According to r2SCAN, cubic LaMn<sub>4</sub>Sb<sub>12</sub> in Im-3 has a number of 5s electrons per antimony atom in filled states of 1.7, a barycentre of the filled part of the Sb 5s band referenced to the Fermi energy of -9.57 eV, a number of 5p electrons per antimony atom in filled states of 3.4 and a barycentre of the filled part of the Sb 5p band referenced to the Fermi energy of -3.21 eV.
At the r2SCAN+rVV10 shifted to the HSE06 gap level, CuC6N2H4SCl in Ima2 shows a long-wavelength refractive index of 2.16, an electronic part of the relative permittivity (ε<sub>el</sub>) of 4.67, a refractive index n (λ = 589 nm) of 2.27, a static electronic birefringence of 0.616, a refractive-index anisotropy at 589 nm of 0.756 and an E<sub>onset</sub> (direct absorption, α = 1/μm) of 1.78 eV.
At the r2SCAN+U level, hexagonal Zn<sub>2</sub>Cr<sub>3</sub>O<sub>8</sub> in P6<sub>3</sub>mc shows a theoretical minimum direct energy gap of 0.52 eV.
At the r2SCAN+rVV10 level, monoclinic germanium(IV) sulfate in C2/m shows a theoretical E<sub>g</sub> of 4.46 eV.
According to r2SCAN+rVV10, α-tungsten hexachloride has an electron effective mass in the ab plane of 1.5 m_e and an effective electron mass in the c direction of 2.8 m_e.
At the r2SCAN level, orthorhombic Tl<sub>2</sub>Ca<sub>3</sub>O<sub>6</sub> in Pbam shows a hole effective mass along [010] of 0.80 m_e, a m<sub>h</sub>* (∥ a) of 1.7 m_e and a c-axis hole effective mass of 2.8 m_e.
At the r2SCAN level, monoclinic TaNb<sub>2</sub>C<sub>3</sub> in C2/m shows a spectral width of the hyperbolic regime of 0.00 eV and an average interband ε₂ between 800 and 2500 nm of 18.
According to r2SCAN+U, monoclinic Na<sub>2</sub>NpVO<sub>6</sub> in C2/m has an E<sub>f</sub> of -2.54 eV per atom.
According to r2SCAN, Sr3VN3 in Cmcm has a bulk modulus B<sub>0</sub> of 77 GPa.
According to r2SCAN, cubic PuSb<sub>4</sub>O<sub>12</sub> in Im-3 has a hull distance of 3 meV/atom, a crystal binding energy relative to isolated atoms of 4.59 eV per atom, a mass density of 6.97 g/cm3 and a DFT+SOC formation energy of -1.787 eV per atom.
According to r2SCAN, tetragonal CaAu<sub>2</sub>InGa in P4/nmm has a total DOS at the Fermi energy calculated with SOC of 0.40 per eV per atom.
At the r2SCAN+rVV10 level, hexagonal La<sub>2</sub>NiBeI in P-6m2 shows an unscreened Drude plasma energy of 2.47 eV, a lowest principal unscreened plasma frequency of 0.48 eV, a lowest plasmon energy of 7.73 eV, a solar absorptivity of the opaque material of 48 %, a VLT (10 nm film) of 36 % and a spectral width of the hyperbolic regime of 0.01 eV.
According to r2SCAN, tetragonal BaCu<sub>4</sub>TiO(PO<sub>4</sub>)<sub>4</sub> in P4/nmm has an E<sub>f</sub> of -2.20 eV per atom.
According to r2SCAN, tetragonal NiCu<sub>8</sub> in I4/mmm has a bulk modulus B<sub>0</sub> of 171 GPa.
According to r2SCAN, tetragonal Ti<sub>4</sub>PdAl in P4/mmm has an E<sub>f</sub> of -0.38 eV per atom.
According to r2SCAN shifted to the HSE06 gap, cotunnite-type calcium hydride in Pnma has a refractive index n along [100] at λ = 589 nm of 2.01, a refractive index along the b axis at 589 nm of 1.99 and a refractive index along the c axis at 589 nm of 2.04.